With r2SCAN molecular dynamics, we obtain for one impact of a neutral 25 eV O atom on β-phase Si3N4(0001), clean and reconstructed (θ = 0°, aim point 0.1 Å from the topmost Si, impact parameter 0.10 Å to an Si 0.6 Å below the top and 1.66 Å to an N at the top, T = 0 K) (remark: one trajectory, not a mean) a maximum depth d_max of O below the topmost host atom (negative above it) of -0.39 Å, a minimum over time of the distance from the projectile to the nearest N atom of 1.74 Å, a minimum over time of the distance from the projectile to the nearest Si atom of 1.07 Å, a maximum recoil energy Er,max of Si slab atoms of 17.94 eV and a maximum recoil energy Er,max of N slab atoms of 5.97 eV.